Calculated properties

Within HSE06 on r2SCAN geometries, a Zn atom (bonded to 4 O; 2.74 Å from the defect) at interstitial H (charge +1; as a hydroxyl; nearest metals In at 2.6 Å, Zn at 2.7 Å, Zn at 2.7 Å, Zn at 2.7 Å and Ga at 3.3 Å) in reduced-density amorphous InGaZnO4 (ρ = 5.24 g cm⁻³) (remark: such values missed their lab check; a learned potential made the glass) is found to have a ⁶⁷Zn quadrupole coupling C_Q (eQV_zz/h) of 30.7 MHz.